We ran GGA-PBEsol on Mn2GeSe4 in I-42m and found that its net magnetic moment is 0.00 μB/atom.

When C7H7N5O2S in P-1 (at 1.5 GPa) is calculated with HSEsol, the calculated band gap is 4.66 eV.

We ran mTASK on K3Nb2S11 in C2/c (remark: doubtful) and found that its hole mass (harmonic mean over directions) is 8.700 m_e.

We ran PET-OMat-S (machine-learned potential) on Y2Li2In in P4/mbm and found that its lowest optical phonon at the zone centre (negative if imaginary) is 51.44 cm⁻¹.

When NiHf in Pm-3m (on the lattice of NiTi) is calculated with r²SCAN, the density of states within about 0.2 eV of the Fermi level is 0.750 states/eV per atom, the mean Fermi velocity is 5.732 10⁵ m/s and the largest spin moment on one atom is 0.000 μB.

When Sc5AgS8 in F-43m is calculated with SevenNet-l3i5 (machine-learned potential), the longitudinal speed of sound in a polycrystal is 5.565 km/s, the transverse speed of sound in a polycrystal is 2.479 km/s and the elastic Debye temperature is 296.0 K.

We ran HISS on HfTaSeTe3 in Pm (+1% biaxial strain in the (001) plane) and found that its density of states within about 0.2 eV of the Fermi level is 0.335 states/eV per atom.

When HoFe3Cu2 in P6/mmm is calculated with r²SCAN, the formation energy is 0.02 eV/atom.